DFT results

[r²SCAN] orthorhombic Ca2AlRhO5 (Cmc2_1, #36): electronic part of the relative permittivity (ε_el) = 4.70, ionic dielectric constant ε_ion = 8.33, optical index n = 2.17, optical anisotropy Δn = 0.331, sub-gap reflectivity R = 0.136, electronic polarisability = 13.5 Å³ per formula unit
[HSE06] tetragonal BaSr2GaO4F (I4/mcm, #140): electronic part of the relative permittivity (ε_el) = 3.30, optical index n = 1.82, optical anisotropy Δn = 0.002, sub-gap reflectivity R = 0.084, electronic polarisability = 14.1 Å³ per formula unit
[r²SCAN] orthorhombic disodium dimolybdate (Cmce, #64), T/K = 300: 50% thermal conductivity accumulation frequency at 100 nm grain size = 67 cm⁻¹, 90% thermal conductivity accumulation frequency at 100 nm grain size = 610 cm⁻¹
[r2SCAN+U] Sr2MnSi2O7 (P-421m): square root of the per-axis mean-square displacement (MSD) of Sr at 0 K = 0.043 angstrom, square root of the per-axis mean-square displacement (MSD) of Mn at 0 K = 0.045 angstrom, square root of the per-axis mean-square displacement (MSD) of Si at 0 K = 0.043 angstrom, square root of the per-axis mean-square displacement (MSD) of O at 0 K = 0.061 angstrom
[r²SCAN] hexagonal Dy3NiAlS7 (P6_3, #173): u_rms of S along c at 298 K = 0.086 angstrom, S RMS displacement ⊥ c at 298 K = 0.088 angstrom
[r2SCAN with spin–orbit coupling] orthorhombic calcium chromate(VI) (Cmcm, #63), conduction electrons: Seebeck coefficient (1e+18 cm⁻³ doping, 300 K) = -748 uV/K, Seebeck coefficient (1e+19 cm⁻³ doping, 300 K) = -550 uV/K, Seebeck coefficient (1e+20 cm⁻³ doping, 300 K) = -356 uV/K, Seebeck coefficient (1e+21 cm⁻³ doping, 300 K) = -188 uV/K
[r2SCAN+rVV10] Pt2IrO6 (C2/m): c_v at 298 K = 0.232 kJ/(kg K)
[r²SCAN] monoclinic SrHfF6 (P2_1/c, #14): max. phonon frequency = 618 cm⁻¹, phonon band centre = 255 cm⁻¹, Θ_D from the first moment of the phonon DOS = 488 K, largest phonon DOS gap = 14 cm⁻¹, zero-point energy (ZPE) = 47.3 meV per atom, c_v at 298 K = 0.449 kJ/(kg K)
[r²SCAN] orthorhombic dilithium peroxide (Pnma, #62): averaged Li self-IFC = 73 N/m, averaged O self-IFC = 197 N/m
[r2SCAN+U] monoclinic manganese tungsten oxide (P2/c, #13): square root of the per-axis mean-square displacement (MSD) of Mn at 298 K = 0.083 angstrom, square root of the per-axis mean-square displacement (MSD) of W at 298 K = 0.066 angstrom, square root of the per-axis mean-square displacement (MSD) of O at 298 K = 0.084 angstrom
[r2SCAN+rVV10 and HSE06] orthorhombic CsGdSiS4 (P2_12_12_1, #19): wavenumber of the most intense infrared band = 500 cm⁻¹, infrared intensity I_IR of the strongest IR-active phonon = 405 km/mol, summed IR intensity ΣI_IR = 2183 km/mol, highest longitudinal-optic (LO) polar mode frequency = 587 cm⁻¹
[r²SCAN] Li2CN2 (I4/mmm): convex hull distance ΔE_hull = 0.0 meV per atom, cohesive energy = 4.83 eV/atom, ρ_calc = 1.54 g/cm3 [expt.: density 1.51 g/cm³ (tetragonal)]
[r2SCAN+U] triclinic SrCo2(AsO4)2 (P-1, #2): rms displacement u_rms of Sr along [100] at T = 298 K = 0.105 angstrom, rms displacement of Sr along the b axis at 298 K = 0.093 angstrom, u_rms of Sr along c at 298 K = 0.083 angstrom, rms displacement u_rms of Co along [100] at T = 298 K = 0.082 angstrom, rms displacement of Co along the b axis at 298 K = 0.104 angstrom, u_rms of Co along c at 298 K = 0.085 angstrom
[r2SCAN and HSE06] BaCuSi2O6 (I4/mmm) (remark: has imaginary modes): electronic part of the relative permittivity (ε_el) = 2.85, ionic dielectric constant ε_ion = 6.03, optical index n = 1.69, optical anisotropy Δn = 0.086, sub-gap reflectivity R = 0.066, electronic polarisability = 12.7 Å³ per formula unit
[HSE06 with spin–orbit coupling] orthorhombic BaCaMgP2 (Cmc2_1, #36): intrinsic conductivity normalised by the relaxation time τ at 900 K = 0.0010 ×10¹⁸ per Ω m s
[r2SCAN+rVV10] tetragonal SrThP2S8 (P4_2/mbc, #135): max. phonon frequency = 620 cm⁻¹, highest LO phonon frequency at Γ = 620 cm⁻¹, phonon band centre = 248 cm⁻¹, Θ_D from the first moment of the phonon DOS = 477 K, largest phonon DOS gap = 107 cm⁻¹, zero-point energy (ZPE) = 46.2 meV per atom